Simulation summary

formula	method	remark	reaction energy (each species adsorbed separately) [eV]
the reaction Al(CH3)2Cl* + NiCl2* → Al(CH3)2Cl2* + NiCl* on Al/Ni-terminated NiAl(110)	rev-vdW-DF2	this method puts whole depositions too far uphill	0.20